First-principles data

Task: estimate the r2SCAN result for KH2PO4 [P2_1/c, no. 14].
Answer: closest H–O contact distance 1.03 Å, closest P–O contact distance 1.51 Å and closest K–O contact distance 2.70 Å

Task: estimate the r2SCAN result for Sc2Ir3Si [P6_3/mmc, no. 194].
Answer: Sc 3d electron count per atom (filled states) 1.8, occupied Sc 3d band centre relative to EF -2.56 eV, Ir 5d electron count per atom (filled states) 8.1, occupied Ir 5d band centre relative to EF -3.24 eV, Si 3p electron count per atom (filled states) 2.9 and occupied Si 3p band centre relative to EF -4.75 eV

Q: What does r2SCAN+rVV10 give for C7H12N6 [P-1]?
A: The valence-band hole effective mass at an angle of 16° to c is 2.8 m_0, the mh* (19° from b*) is 5.2 m_0 and the valence-band hole effective mass at an angle of 23° to a is 19 m_0.

Task: estimate the r2SCAN result for Ba3Pt4In2Ga2 [P-3m1].
Answer: closest Pt–Ga contact distance 2.58 Å, closest Pt–In contact distance 2.67 Å and closest Ba–Pt contact distance 3.31 Å